HSE06@PBE predicts that tetragonal germania(101) surface (7.3 Å thin film) has a calculated E_g^dir of 4.057 eV. Experiment gives bulk GeO2 (rutile, P42/mnm) a band gap of 4.68 eV.

PBEsol gives a (10-10)-cut slab of strontium magnesium hydride (Sr2MgH6) (ca. 9 Å thick, in the ordered crystal's own setting, outermost H sites occupied by I) a vertical height h between the lowest and highest atoms of 10.64 Å and a d_NN between a substituted site and the rest of the film of 3.141 Å.

LDA predicts that ordered ZnSe0.5Te0.5 (P-4m2, #115) has a calculated band-gap energy of 0.81 eV. When ZnSe0.5Te0.5 (alloy, F-43m) is measured, the band gap is 2.3 eV.

LDA predicts that C incorporated on the P sublattice (C_P) (next to 3 Ba and 6 Li) in lithium barium phosphide (LiBaP) (P31m, #157) (substituted fraction x = 1/9) (remark: doubtful: it includes the strain energy of another functional's geometry) has a substitution energy E_sub of 5.35 eV.

LDA predicts that manganese cobalt iridium silicide (Mn2CoIrSi2) (Pmc2_1, #26) has a volume of 12.0 A^3/atom.

r2SCAN predicts that S incorporated on the N sublattice (S_N) (next to 1 Ge and 3 Si) in GeSi2N4 (Imma, #74) (substituted fraction x = 1/16) has a unit-cell edge length a of 5.666 Å, a lattice parameter b of 5.683 Å, a c of 8.058 Å, a mean distance between the dopant and its 4 nearest neighbours of 2.212 Å and a lattice volume change on a per-atom basis of 5.254 %.

PBE predicts that the (001) surface of MgCuAs (P4/nmm) (12.6 Å film) (remark: doubtful) has an electron work function of 3.32 eV.

PBEsol predicts that the neutral Hf vacancy (V_Hf) in AlB2-type hafnium diboride (P6/mmm, #191) (Hf-rich chemical potentials, 24 atoms per supercell, biaxial ε_∥ = +1.6% in (0001)) has a formation enthalpy of 5.94 eV.

PBE predicts that CsRbGeF6 (F-43m) has a mean electronic dielectric constant ε_∞ of 1.977, a static refractive index n(0) averaged over directions of 1.406 and a Δn (n_e − n_o) of 0.000.

BLYP+D3(BJ) gives the neutral Na vacancy (V_Na) in sodium tetraiodoaluminate (Pnma, #62) (pure-element reservoirs, 24-atom supercell) (remark: doubtful: it includes the strain energy of another functional's geometry) a formation enthalpy of 3.68 eV.

PBE+D3 gives Al incorporated on the Si sublattice (Al_Si) in beta-silicon nitride (substituted fraction x = 1/12) (remark: doubtful: it includes the strain energy of another functional's geometry) a substitution energy E_sub of 1.17 eV.

r2SCAN gives O incorporated on the N sublattice (O_N) (site 5 of 5) in yttrium scandium aluminum nitride (YSc2Al2N5) (R3m, #160) (substituted fraction x = 1/20) a unit-cell edge length a of 3.122 Å, a c of 38.22 Å, a mean distance between the dopant and its 6 nearest neighbours of 2.239 Å and a lattice volume change on a per-atom basis of -0.284 %.

HSE06 predicts that germanium-III(001) surface (hydrogen-terminated film, 7.1 Å thick) has an E_vac − E_VBM of 5.56 eV.

LDA gives Ga substituting for Fe in BaFe2Al9 (P6/mmm) (1 in 4) (remark: doubtful: it includes the strain energy of another functional's geometry) a substitution energy E_sub of 1.94 eV.

PBE gives In substituting for Mg in Mg2GaAl3O8 (C2/m) (1 in 4) a unit-cell edge length a of 10.10 Å, a lattice parameter b of 5.864 Å, a c of 5.923 Å, a mean distance between the dopant and its 6 nearest neighbours of 2.173 Å and a lattice volume change on a per-atom basis of 5.045 %.

revPBE gives ordered HgSe0.4Te0.6(100) surface (C2, #5) (15.4 Å thin film) (remark: doubtful: it includes the strain energy of another functional's geometry) a γ_surf of 0.19 J m-2.

LDA predicts that an atomically thin sheet of niobium molybdenum selenide (NbMoSe4) (Pmma, #51) (1L) has an average DOS within approximately ±0.2 eV of the Fermi level of 0.688 states/eV per atom.

vdW-DF2 gives a (10-10) slab of Co-Pd compound CoPd (P-3m1, #164) (4.5 Å thin film) a net magnetic moment μ of 1.07 μ_B/atom.

LDA predicts that Ge2Bi2Se2Te3 (Cm) (remark: doubtful: it includes the strain energy of another functional's geometry) has a ΔH_f of -0.14 eV atom⁻¹.

PET-OMat-S (machine-learned potential) predicts that palladium nickel germanide (PdNiGe2) (Pmn2_1, #31) has a bulk modulus K of 122 GPa.

optB88-vdW predicts that an atomically thin sheet of WAsBr (P6_3mc, #186) (3-layer) (remark: doubtful) has an electron work function of 5.80 eV.

rigid-ion Morse (force field) predicts that ordered Sn0.5Si0.5O2 (P2_1, #4) (remark: doubtful: it relaxed to a cell whose proportions differ from the given one's by over 8%) has a bulk modulus K of 23 GPa.

HSE06@PBE gives α-cristobalite silicon dioxide(001) surface (5.3 Å thin film) an E_vac − E_VBM of 9.08 eV. In experiments on SiO2 (amorphous), the ionisation energy is 9.4 eV.

EAM (force field) predicts that the Fe-Co-Ni compound Fe2CoNi (P4/mmm, #123) has a modulus of rigidity (Hill average) of 46.41 GPa, a Young's modulus E in the Hill approximation of 125.4 GPa, a c11 of 252.0 GPa, a c12 of 39.62 GPa, a c13 of 128.3 GPa and a c33 of 167.2 GPa.